Computed values

Calculations on BaCaAl4O8 [Imm2] with r2SCAN (remark: signs depend on the cell's orientation) yield a r51 (electronic contribution) of -0.19 pm/V, a r13 (electronic contribution) of -0.19 pm/V, a r42 (electronic contribution) of -0.21 pm/V, a r33 (electronic contribution) of 0.23 pm/V and a r23 (electronic contribution) of -0.21 pm/V.
With r2SCAN with spin–orbit coupling, we obtain for Ca3SnH2 [Cmcm] (remark: The undoped crystal's own electrons and holes change the coefficient by 10 μV/K or more up to 10¹⁹ per cm³ at 600 K and up to 10²⁰ at 900 K, and the second set's often at heavier doping and lower temperature too. Those values, of which some even have their sign reversed, hang on the gap, and on giving electrons and holes the same relaxation time. r2SCAN usually makes a gap too narrow. HSE06 gives these bands a gap of 0.51 eV) an intrinsic conductivity per unit relaxation time (σ/τ) at room temperature of 0.0015 ×10¹⁸ per Ω m s, an intrinsic conductivity per unit relaxation time (σ/τ) at T = 600 K of 0.14 ×10¹⁸ per Ω m s and an intrinsic conductivity per unit relaxation time (σ/τ) at T = 900 K of 0.87 ×10¹⁸ per Ω m s.